{"formula": "ordered Hf0.5Zr0.5O2", "sg": "No. 115", "xc": "harmonic phonons in HSE06 (as a correction to r2SCAN's)", "average phonon frequency (HSE06) [cm-1]": 366, "ZPE (HSE06) [meV atom⁻¹]": 68.0, "phonon ω_min over cell-doubling q (HSE06, < 0 if imaginary) [cm-1]": 33, "highest phonon wavenumber from the HSE06 hybrid functional [cm-1]": 735}